Simulation summary

crystal; space group; case; method; remark; average DOS within approximately ±0.4 eV of the Fermi level [states/eV per atom]
Ca6BiSiN2; Fm-3m; neutral Bi-on-Si antisite, 40-atom cell; rev-vdW-DF2; -; 0.397
tantalum niobium tungsten selenide TaNbW2Se8; P-6m2, No. 187; -; PBE+D3(BJ); -; 0.378
TaCr2; Fd-3m; Ti substituting for Ta, 12.5% Ti; DFT-PBE; -; 0.897
tantalum niobium nitride TaNb2N3; P-6m2, No. 187; Sb-for-Nb substitution, 1 in 8; RPBE; -; 0.147
PtAu; P4/mmm; -; PW91; doubtful; 0.808
Au3In; Pmmn; -; DFT (LDA); -; 0.281
vanadium niobium sulfide VNbS4; P-6m2, No. 187; Co-for-vanadium substitution, 1 in 4; PBE+D3(BJ); -; 0.570
Mg-Sc-Al compound Mg16ScAl12; I-43m, No. 217; Ag-for-Mg substitution (16-fold site), 1 in 16; DFT-r2SCAN; -; 0.358